Simulation summary

LaSbS₃ (#14) / an optimally tuned hybrid with spin-orbit coupling / calculated band gap E_g 2.5 eV